Simulation summary

With LDA, we obtain for the (100) facet of Ag2As2Sr [P4/nmm, No. 129] (film 6.6 angstroms in thickness) (remark: doubtful: it includes the strain energy of another functional's geometry) a surface energy σ of 0.89 J/m2.
With r2SCAN, we obtain for a neutral Te-on-Hg antisite in CdHgSeTe [Pmm2] (32-atom cell) an average outward breathing displacement of the defect's nearest neighbours of 0.095 angstrom and a maximum host-atom displacement of 0.454 angstrom.
Calculations on neutral Sn on the Cd site in Cd2O8Sn3 [C2/m, No. 12] (26-atom simulation cell) with PBE0@PBE yield a computed largest energy gap near the Fermi level of 2.038 eV and a computed gap between the highest occupied and lowest unoccupied levels of 2.038 eV.
With r2SCAN, we obtain for a (0001)-cut slab of IrRu (~9 Å slab cut parallel to the {0001} planes of the hexagonal parent structure) a work function of 5.44 eV.
With PBE, we obtain for the (010) facet of NiPtW [Imm2, No. 44] (film 9.4 angstroms in thickness) a N(E) within ~0.2 eV of EF of 0.920 states/eV per atom.
With PBEsol, we obtain for a (11-20)-cut slab of potassium bismuth sulfide (KBiS2) (thickness of about 10 Å, with substitution of the outermost K by Na) a mean nearest-neighbor separation of 2.766 angstrom, a thickness between the outermost atoms of 8.025 angstrom and a nearest-neighbour separation between a substitutional atom and the host film of 2.961 angstrom.
With PBE+D3(BJ), we obtain for a neutral Se vacancy defect (next to 3 Ta) in Se4TaW [P-6m2, No. 187] (24-atom simulation cell) (remark: doubtful) a N(E) within ~0.4 eV of EF of 0.347 states/eV per atom.
With MACE-MPA-0 (machine-learned potential), we obtain for PdSi [P4/nmm] a ΔEf of -0.50 eV atom⁻¹. In experiments on PdSi (Pnma), the formation enthalpy is -57.8 kJ/mol, or -0.3 eV/atom.